Calculated properties

We ran rev-vdW-DF2 on Zn(C2H5)2 adsorbed on Mo(110) precovered with 14.3 Zn per nm² (1.12 nm² cell) and found that its shortest Zn_ads–Zn_surf distance is 2.56 Å, its Zn–C bond length in the adsorbate is 2.03 Å and its carbon–carbon bond length in the adsorbate is 1.53 Å.